DFT results

[WC] Ta4GaSi (tantalum gallium silicide) [I422]: mean density of states in a window of roughly ±0.2 eV centred on E_F = 0.559 states/eV per atom
[rev-vdW-DF2] intermetallic CaNb2Ru3 [P4/mmm]: mean density of states in a window of roughly ±0.2 eV centred on E_F = 0.498 states/eV per atom
[HISS] intermetallic IrNiSn4 [P4/mmm]: mean density of states in a window of roughly ±0.2 eV centred on E_F = 0.233 states/eV per atom
[LDA] Cu2TiP2 (copper titanium phosphide) [P-3m1], in the unit cell of Cu2HfP2: mean density of states in a window of roughly ±0.2 eV centred on E_F = 0.223 states/eV per atom
[TM] Ta2ZrV2N5 [P3m1]: mean density of states in a window of roughly ±0.2 eV centred on E_F = 0.254 states/eV per atom
[HISS] intermetallic Mg5Y3 [I4/mmm], in the unit cell of Mg5Sc3: mean density of states in a window of roughly ±0.2 eV centred on E_F = 0.515 states/eV per atom
[vdW-DF3-opt1] CaCuAs (calcium copper arsenide) [P63/mmc] (remark: doubtful: the average over energy may be far from the value at the Fermi level itself, and can even change the other way): mean density of states in a window of roughly ±0.2 eV centred on E_F = 0.153 states/eV per atom
[PBEsol] intermetallic Ca2PtAu3 [R-3m], in the unit cell of Ca2PtNi3: mean density of states in a window of roughly ±0.2 eV centred on E_F = 0.434 states/eV per atom, directionally averaged bare plasma frequency = 4.596 eV, Drude ħω_p (ab-plane component) = 4.805 eV, c-axis unscreened plasma energy = 4.147 eV, orientation-averaged ρλ product = 12.70 10⁻¹⁶ Ω m², resistivity–mean free path product in the basal plane = 11.72 10⁻¹⁶ Ω m²
[r2SCAN] InHfSb (indium hafnium antimonide) [P4/nmm]: mean density of states in a window of roughly ±0.2 eV centred on E_F = 0.300 states/eV per atom
[r²SCAN+rVV10] intermetallic PtCu2 [P-62m], in the unit cell of NiCu2: mean density of states in a window of roughly ±0.2 eV centred on E_F = 0.386 states/eV per atom
[r²SCAN+D3(BJ)+SOC] AlYSn2 [I4/mmm], on the lattice of MgYSn2: mean density of states in a window of roughly ±0.2 eV centred on E_F = 0.390 states/eV per atom, mean carrier speed at the Fermi energy = 8.035 10⁵ m/s
[optPBE-vdW] HfPdCu [I4mm]: mean density of states in a window of roughly ±0.2 eV centred on E_F = 0.410 states/eV per atom, mean carrier speed at the Fermi energy = 4.903 10⁵ m/s
[OFR2] YB2 [I4/mmm], on the lattice of YC2: mean density of states in a window of roughly ±0.2 eV centred on E_F = 0.449 states/eV per atom, mean carrier speed at the Fermi energy = 6.132 10⁵ m/s
[HSE06] intermetallic PdNi2AgSn2 [Cmmm]: mean density of states in a window of roughly ±0.2 eV centred on E_F = 0.392 states/eV per atom
[HSE06] Zr2CuGe (zirconium copper germanide) [P4/mmm]: mean density of states in a window of roughly ±0.2 eV centred on E_F = 0.577 states/eV per atom, mean carrier speed at the Fermi energy = 3.636 10⁵ m/s
[WC] Mg3GaC (magnesium gallium carbide) [Pm-3m]: mean density of states in a window of roughly ±0.2 eV centred on E_F = 0.341 states/eV per atom
[r²SCAN-L] B2 NiMn [Pm-3m], -0.8% strain applied along the [110] axis: mean density of states in a window of roughly ±0.2 eV centred on E_F = 0.629 states/eV per atom, mean carrier speed at the Fermi energy = 3.614 10⁵ m/s, spin polarization P close to the Fermi level = -51.62 %, largest local magnetic moment (spin contribution) = 3.702 μ_B, energy relative to the unstrained structure = -2.605 meV atom⁻¹, uniaxial stress σ (positive in tension) = 1.553 GPa
[r²SCAN+rVV10] hexagonal zirconium monoxide [P-62m]: mean density of states in a window of roughly ±0.2 eV centred on E_F = 0.029 states/eV per atom
[rev-vdW-DF2] TaRu2Ag [I-4m2]: mean density of states in a window of roughly ±0.2 eV centred on E_F = 1.255 states/eV per atom, mean carrier speed at the Fermi energy = 2.239 10⁵ m/s
[AM05] intermetallic Zr2TiCu [P4/mmm]: mean density of states in a window of roughly ±0.2 eV centred on E_F = 0.832 states/eV per atom, mean carrier speed at the Fermi energy = 2.901 10⁵ m/s
[HSE06] intermetallic IrPtAl2 [Fm-3m]: mean density of states in a window of roughly ±0.2 eV centred on E_F = 0.501 states/eV per atom, mean carrier speed at the Fermi energy = 5.956 10⁵ m/s
[r²SCAN+rVV10] intermetallic HfRhNiCu [Pmmm], +0.8% (001) biaxial strain: mean density of states in a window of roughly ±0.2 eV centred on E_F = 0.258 states/eV per atom, mean carrier speed at the Fermi energy = 3.189 10⁵ m/s, energy relative to the unstrained structure = 1.712 meV atom⁻¹, mean in-plane normal stress in the tension-positive convention = 2.451 GPa
[PBEsol+SOC] intermetallic GdIr2Ga2 [I4/mmm], +2% [001] uniaxial strain, lateral dimensions fixed: mean density of states in a window of roughly ±0.2 eV centred on E_F = 0.601 states/eV per atom, largest local magnetic moment (spin contribution) = 6.758 μ_B, magnitude of the largest atomic orbital magnetic moment = 0.047 μ_B
[HSE06] Sr2Cu3Ge [R-3m]: mean density of states in a window of roughly ±0.2 eV centred on E_F = 0.391 states/eV per atom